When the band of the Si-Si stretch of SiH3 bonded to Si (mixed with the motion of the slab's own bonds; one mode per cell) at the reacting site after the step SiH3CH3(g) → SiH3* + CH3* (at two bonded surface atoms (bare Si and bare Si)) on otherwise H-covered Si(110) (1.3 nm² cell) is calculated with GGA-PBEsol (remark: not checked against measurements; the product may have lower forms; less sure, as it couples to atoms that were held; rough, from few k-points), the IIR per cell (in-plane, x + y) is 19 km/mol.
We ran rev-vdW-DF2 on an ordered monolayer of the phosphonic acid C10H6F17O3P (R-PO(OH)2 → RPO3H* + ½ H2, R = 1H,1H,2H,2H-perfluorodecyl) on bare Co(0001) (3.17 molecules per nm², 1 per cell) (remark: not checked against measurements) and found that its monolayer formation energy per molecule from the uncoated substrate and the vapor (negative values favorable) is -2.25 eV, its energy change per unit area on reaction of the gas with the uncoated surface (negative if energy is released) is -7.1 eV/nm² and its WF of the uncoated surface is 5.23 eV.
When substitutional Ca (Ca_Cu) in Cu [Fm3̄m, No. 225] is calculated with optB86b-vdW on r2SCAN geometries (remark: not checked against measurements), the solution energy of Ca relative to bulk Ca is 1.02 eV.
We ran ωB97M-V/SMD//B3LYP-D4 with no outer waters on the aqueous conversion of [Zr(C2H3O2)(OH)(H2O)5]²⁺ (dodecahedral, singlet, ligand bound by 2 carboxyl O) to [Zr(C2H3O2)(OH)(H2O)4]²⁺ (pentagonal bipyramidal, singlet, ligand bound by 2 carboxyl O) (balanced by liquid water; ligand, in any protonation state: acetate) (remark: not checked against measurements) and found that its Gibbs energy change under standard-state conditions at 25 °C is 0.1 kJ mol⁻¹.
When the vacancy–Hf complex (Vac_Al–Hf_Al) in α-Al₂O₃ (+2 charge state, S = 2, near-C1 symmetry) is calculated with PBEsol on HSE06 geometries (remark: the ground state is unsure), the total aluminum spin population is -0.03 electrons, the total hafnium spin population is 0.00 electrons and the total oxygen spin population is 4.03 electrons.
When interstitially incorporated Pt in amorphous Al₂O₃ (defect charge 0, ensemble average over cells) is calculated with r²SCAN (remark: a learned potential made the glass), the q_Bader(Pt) at the migration saddle is -0.49 e, the N↑ − N↓ at the saddle point of migration is 0.0 μ_B, the Pt nearest-neighbor distance at the top of the migration barrier is 2.04 angstrom and the strain energy of the amorphous host at the migration saddle point is 3.50 eV.
We ran r²SCAN on polar Pca2₁ ZrO₂ with cation-site fractions of 3.12% Ge and 3.12% Ti (0 GPa, one Zr₃₀GeTiO₆₄ quasirandom supercell, spatially uniform +P to −P switching, cross-plane oxygen motion through Pbcm) (remark: the same calculation in r2SCAN+rVV10 missed its lab check; real films switch at far lower fields) and found that its Ec,int from the path's maximum slope, forward direction is 15.5 MV/cm and its intrinsic coercive field from the maximum slope of the switching path, backward is 15.6 MV/cm.
We ran RPBE on r2SCAN geometries on Bi at the Au position (Bi_Au) in Al₂Au [Fm3̄m, No. 225] (remark: not checked against measurements) and found that its solution energy of Bi relative to bulk Bi and bulk Au is 2.86 eV.
When a metal with a share of the trapped electrons at interstitial H (charge -1; with two electrons trapped on metals) in Ga-Zn-O in the amorphous phase (Ga:Zn at. ratio 2:1) is calculated with HSE06 ΔSCF on r2SCAN geometries (remark: not checked against measurements; a learned potential made the glass; without the cell's charged background, about 0.2 eV higher per unit of positive charge; some sites may ionize in a larger cell; some sites aren't minima in HSE06; most sites include a lasting rearrangement of the glass), the Zn 2p ⟨ΔEb⟩ over 21 Zn sites (zero at the mean Zn binding energy of the film without defects) is -0.35 eV, the ΔEB(Zn 2p) relative to the Zn average in the defect-free film (minimum of 21 Zn sites) is -1.10 eV, the highest zinc 2p binding-energy shift among the 21 sites occupied by zinc, with that element's mean in the defect-free film taken as zero is 0.31 eV, the mean Zn 2p core-level binding-energy shift over the 3 sites bonded to 2 O (relative to the Zn mean in the defect-free film) is -0.23 eV and the mean Zn 2p core-level binding-energy shift over the 18 sites bonded to 3 O (relative to the Zn mean in the defect-free film) is -0.37 eV.
When a C atom (bonded to 2 H and C, and to Si of the surface) of intact adsorbed C2H4 on bare β-Si3N4(0001) (coverage 0.67 per nm²) is calculated with r2SCAN ΔSCF on r2SCAN+rVV10 geometries (remark: its lab check passed, but had no case like this; the surface is metastable, as it has a lower form), the C 1s binding energy (referenced to the vacuum level of the adsorbate-free surface, calibrated to one measured line) is 289.38 eV.
When the Mg–Hf complex (Mg_Al–Hf_Al) in wurtzite AlN [P6₃mc, No. 186] (charge +1, spin 1/2, about Cs symmetry, nucleus: Al with 4 N at 1.87 to 1.91 Å, 1.91 Å from the atom with the most spin) is calculated with PBEsol on HSE06 geometries, the ²⁷Al CQ is 4.48 MHz and the atomic spin population (Voronoi partitioning) is 0.001 electrons.
When a native As interstitial (Asᵢ) in zinc-blende AsGa (total magnetization (μB): 0 for q = +1, 1 for q = 0, metastable minimum for q = 0) is calculated with HSE (remark: such energies were too low in their lab check), the vertical photoionization energy for electron emission from charge state 0 is 1.06 eV and the vertical emission energy for recombination of a valence band hole with the defect in charge state 0 is 0.29 eV.
When W-O cleavage by aqueous acetic acid in a WO₂(OH)-OWO₂OH cluster representing WO₃ (3 additional explicit water molecules, 1 M etchant, alternative to the lowest pathway found, incoming group binds to the metal first) is calculated with ωB97M-V/SMD//B3LYP-D4 (remark: this method missed its lab check; the metal has fewer neighbors than in many solids, so may react far more easily than its film; the metal may hold too few waters; ωB97M-V's barriers on metals are below measured ones; forms with a further bridge, which can be much lower, were left out), the Gibbs free energy of activation ΔG‡ at 25 °C for the greatest climb from the reactants or any previously reached minimum is 46.2 kJ mol⁻¹.
When the perovskite phase of BiScO₃ (unstressed R3c structure) is calculated with HSE06 on r2SCAN+rVV10 geometries (remark: not checked against measurements), the calculated electronic band gap is 4.25 eV.
We ran PBE0-D3(BJ)/SMD//B3LYP-D4 on Si–N bond cleavage in the silicon nitride cluster model Si(NH₂)F₂-N(SiH₃)₂ by F⁻ with NH₄⁺ in aqueous solution (with 3 extra water molecules treated explicitly, 1 mol L⁻¹ preassembled etchant, via an associative pathway) (remark: this method missed its lab check; the vibrations don't confirm a saddle) and found that its relative Gibbs energy of TS1 (Si-F formation, 25 °C, separated reactants taken as zero) is 31.6 kJ mol⁻¹.
When the reaction NH3(g) → N(surface) + 3/2 H2(g) on initially bare Rh(100), after adsorbing 13.9 N per nm² (1.15 nm² cell) is calculated with r2SCAN+rVV10 (remark: this method missed its lab check; a rebuilt layer, which a real surface needn't reach; its electronic state is in doubt; r2SCAN+rVV10's magnetism here may be an artefact), the coverage-averaged reaction energy, 0 → this coverage is 1.03 eV.